{"formula": "Pbca Hf0.5Zr0.5O2 doped with Nb on 12.5% of cation sites, charge-compensated by vacancies on 3.12% of cation sites", "case": "fully relaxed, single Zr14Hf13Nb4O64 SQS", "xc": "HSE06 on r2SCAN+rVV10 geometries", "remark": "not checked against measurements", "calculated bandgap energy (counting any defect levels) [eV]": 4.35}
{"formula": "TiO2 in the rutile structure with Al on 1 of the Ti sites and F on 1 of the O sites in 8 formula units", "case": "coherent (110) epitaxy on IrO2, most stable of the configurations tested, Cm", "xc": "DFT-LDA", "remark": "not checked against measurements", "calculated bandgap energy [eV]": 2.18}
{"formula": "GaN with 16.7% cation-site Dy doping in the layered-hexagonal (h-BN-type) phase, layers held planar", "case": "fully relaxed, single Ga40Dy8N48 SQS", "xc": "r2SCAN+rVV10", "remark": "the same calculation in HSE06 missed its lab check; 4f levels left out", "calculated bandgap energy (counting any defect levels) [eV]": 1.54}
{"formula": "(111)-stacked superlattice of perovskite-structured SrTiO3 and SrSnO3", "case": "repeated bilayer of 2 and 2 cation planes, free of stress, monoclinic space group Pc", "xc": "DD-PBE0 on r2SCAN+rVV10 geometries", "remark": "not checked against measurements", "calculated bandgap energy [eV]": 4.58}
{"formula": "perovskite BaTiO3 with 1 Ga for Ti and 1 F for O in 8 formula units", "case": "lowest arrangement found, stress-free, space group Cm", "xc": "r2SCAN+rVV10", "remark": "not checked against measurements", "calculated bandgap energy [eV]": 2.39}
{"formula": "Al-doped tetragonal (P42/nmc) HfO2 with Al on 6.25% of cation sites and compensating vacancies on 1.56% of O sites", "case": "Hf30Al2O63 SQS supercell, one configuration, matched to the polar phase's (001) plane at -2% biaxial strain, own lowest-energy orientation", "xc": "HSE06 on r2SCAN+rVV10 geometries", "remark": "not checked against measurements; the tetragonal cell is distorted, and is tetragonal only on average", "calculated bandgap energy (counting any defect levels) [eV]": 5.84}
{"formula": "tetragonal (P42/nmc) ZrO2 with Ni on 3.12% of the cation sites and compensating vacancies on 1.56% of the O sites", "case": "stress-free, one quasi-random Zr31NiO63 cell", "xc": "r2SCAN+rVV10", "remark": "not checked against measurements", "calculated bandgap energy (counting any defect levels) [eV]": 3.02}
{"formula": "wurtzite Al0.83Sc0.17N alloyed with La at 8.33% of the cation sites", "case": "zero stress, single Al36Sc8La4N48 SQS, homogeneous polarization switching via the nonpolar h-BN-like phase", "xc": "HSE06 on r2SCAN+rVV10 geometries", "calculated bandgap energy (at the transition state) [eV]": 2.67}
{"formula": "antipolar orthorhombic (Pbca) ZrO2 doped with 6.25 cat.% Al, charge-compensated by oxygen vacancies on 1.56% of the O sites", "case": "Zr30Al2O63 SQS supercell, one configuration, matched to the polar phase's (111) plane at +3% biaxial strain, own lowest-energy orientation", "xc": "r²SCAN", "remark": "not checked against measurements", "calculated bandgap energy (counting any defect levels) [eV]": 4.07}
{"formula": "polar orthorhombic (Pca21) ZrO2 with Cd on 9.38% of the cation sites and compensating vacancies on 4.69% of the O sites", "case": "stress-free, one quasi-random Zr29Cd3O61 cell", "xc": "r2SCAN+rVV10", "remark": "not checked against measurements; the polar phase is strongly distorted", "calculated bandgap energy (counting any defect levels) [eV]": 3.78}
{"formula": "HfO2 in the tetragonal P42/nmc phase with 6.25% titanium substitution on the cation sublattice", "case": "Hf30Ti2O64 SQS supercell, one configuration, matched to the polar phase's (001) plane at -1% biaxial strain, own lowest-energy orientation", "xc": "r²SCAN", "remark": "not checked against measurements; the tetragonal cell is distorted, and is tetragonal only on average", "calculated bandgap energy (counting any defect levels) [eV]": 3.71}
{"formula": "180° domain wall of (110) orientation in Hf0.5Zr0.5O2 in its polar orthorhombic Pca2_1 structure", "case": "with the tetragonal pattern kept and the polar layers shifted by half a cell, cations ordered in planes that alternate along a", "xc": "r2SCAN+rVV10", "remark": "not checked against measurements", "calculated bandgap energy (of a single domain, on the supercell's k-mesh) [eV]": 4.62, "calculated bandgap energy (with the walls, on the supercell's k-mesh) [eV]": 4.62, "valence band maximum relative to that of a single domain [eV]": 0.04, "CBM shift with respect to the single domain [eV]": 0.04}